Computed values

Within AM05, trigonal CoRu2Al3 (P-3m1) is found to have an energy of mixing ΔE_mix (reference states: RuAl and CoAl, both in space group Pm-3m) of 1.114 meV per atom.